DFT results

HSE06 gives AgCuK4Cs6Sb4 [P2/m, monoclinic] an atomic volume of 41.8 Å^3/atom.